Computed values

| Formula | Theory | Remark | Thermochemical threshold E<sub>th</sub>(0 K) [eV] |
|---|---|---|---|
| gas-phase dissociative ionization e⁻ + Co(NMe2) → Co + NMe2⁺ (rearranged) + 2 e⁻ | r2SCAN-D4//ωB97X-D3(BJ) | not checked against measurements; a ground state's spin is unsure | 8.27 |